First-principles data

A defect pair of a substitutional fluorine impurity at the oxygen site and an oxygen monovacancy in monoclinic HfO2 (P21/c, no. 14) (charge -2, spin 1/2, on the O site with 4 Hf at a mean 2.20 Å and the O site with 3 Hf at a mean 2.08 Å, about C1 symmetry, nucleus: O with 3 Hf at 2.02 to 2.11 Å, 3.63 Å from the atom with the most spin) was studied in HSE06, where its ¹⁷O principal hyperfine coupling constant (smallest in magnitude) equals -5.45 MHz, its intermediate-magnitude principal value of the ¹⁷O hyperfine tensor equals -5.48 MHz, its largest-magnitude principal value of the ¹⁷O hyperfine tensor equals -11.3 MHz and its core-polarization contribution to the ¹⁷O isotropic hyperfine coupling constant equals 1.13 MHz.

A defect pair of a substitutional nitrogen impurity at the oxygen site and a copper interstitial in alpha-quartz SiO2 (P3221, no. 154) (charge -1, spin 1/2, about C1 symmetry, nucleus: O with 2 Si at 1.60 to 1.71 Å, 2.74 Å from the atom with the most spin) was studied in HSE06 (remark: this charge is never the stable one), where its ¹⁷O principal hyperfine coupling constant (smallest in magnitude) equals -74.4 MHz, its intermediate-magnitude principal value of the ¹⁷O hyperfine tensor equals -75.6 MHz, its largest-magnitude principal value of the ¹⁷O hyperfine tensor equals -140 MHz and its core-polarization contribution to the ¹⁷O isotropic hyperfine coupling constant equals 16.8 MHz.